optB88-vdW run on Sb4As2SeS2 (space group P-1), ordered P-1 structure (remark: doubtful: it includes the strain energy of another functional's geometry) finished: formation enthalpy = -0.16 eV/atom
HSE06+D3(BJ) run on C2H6Se6 (space group P21/c) (remark: doubtful: it includes the strain energy of another functional's geometry) finished: formation enthalpy = 0.27 eV/atom
SCAN+rVV10 run on ScAsS4 (space group I-4) finished: formation enthalpy = -0.81 eV/atom
r2SCAN run on InSc2Y2N5 (space group C2) finished: formation enthalpy = -1.64 eV/atom
HSE06 run on In4AuAgZr2 (space group Amm2) finished: formation enthalpy = -0.28 eV/atom
SCAN run on PtSnMoS6 (space group P3m1) (remark: doubtful: it includes the strain energy of another functional's geometry) finished: formation enthalpy = -0.49 eV/atom
TM run on V6O (space group P-31m) finished: formation enthalpy = -0.46 eV/atom
r2SCAN+rVV10 run on Pt3Sr4P (space group Pmm2) finished: formation enthalpy = -0.95 eV/atom
PBEsol run on Ga3Sr4Si (space group Pmm2) finished: formation enthalpy = -0.43 eV/atom
PBEsol run on Sn7Au2Ca (space group I4/mmm) finished: formation enthalpy = -0.23 eV/atom
PET-OMat-S (machine-learned potential) run on Ga3FeMn2 (space group P4/mmm) finished: formation enthalpy = -0.11 eV/atom
r2SCAN run on Ba4SrTe5 (space group R-3m) finished: formation enthalpy = -2.10 eV/atom